First-principles data

* SrVTeO₆ in P-31c, trigonal, temperature: 600 K: r²SCAN phonon thermal conductivity along the a axis 2.3 W/(m K), b-direction phonon thermal conductivity kph 2.3 W/(m K), lattice thermal conductivity κl in the c direction 1.4 W/(m K)
* SmCrS₃ in Pnma, orthorhombic: r²SCAN root-mean-square displacement of Sm along one axis at 0 K 0.035 Å, root-mean-square displacement of Cr along one axis at 0 K 0.041 Å, root-mean-square displacement of S along one axis at 0 K 0.048 Å